Simulation summary

Calculations on tetragonal Ge$_2$Np$_2$Sn (P4/mbm) with r²SCAN yield a formation energy of -0.5 eV/atom.
Calculations on plumboselite (O$_5$Pb$_3$Se) (Cmc2$_1$) with r2SCAN+rVV10 yield a formation energy of -1.2 eV/atom.